Computed values

[LDA] BI3 (P63/m, No. 176), P = 8 GPa: bulk modulus = 54 GPa
[PET-OMAD-S (machine-learned potential)] Mg4Cd2Se3S3 (P1, No. 1): bulk modulus = 52 GPa
[MACE-MPA-0 (machine-learned potential)] Zn2HgBeTe2Se2 (P1, No. 1): bulk modulus = 51 GPa
[MACE-MPA-0 (machine-learned potential)] Au2Ni (Cmmm, No. 65), chemically ordered, Cmmm: bulk modulus = 143 GPa
[r2SCAN] ScS2 (C2/m, No. 12): bulk modulus = 84 GPa
[MACE-MPA-0 (machine-learned potential)] AlAuV4C2 (P-6m2, No. 187): bulk modulus = 180 GPa
[PBEsol] Au3Ni12Co (P4/mmm, No. 123), constrained to the CoNi12Cu3 lattice: bulk modulus = 346 GPa
[SevenNet-0 (machine-learned potential)] In2La2Ge2O (I4/mmm, No. 139), constrained to the La2Y2Ge2O lattice: bulk modulus = 50 GPa